DFT results

crystal & symmetry & functional & atomic volume [Å³ per atom] \\
\hline
RbKCaH4 & I4mm & DFT-LDA & 18.3 \\
cubic Rh$_{3}$Al & Pm$\bar{3}$m & hybrid DFT (HSE06) & 13.5 \\